Computed values

MoO2Cl2 adsorbed on a full inhibitor layer of butanethiol (bound by BuSH + OH* → C4H9S* + H2O; 3.8 per nm²), less one molecule per cell, on HfO2(-111) (monoclinic, hydroxylated, terminal OH 2.3/nm², bridging OH 2.3/nm²) (1.31 nm² cell) was studied in optB88-vdW//r²SCAN+rVV10 (remark: not checked against measurements), where its molecular adsorption energy (negative if bound) equals -1.86 eV.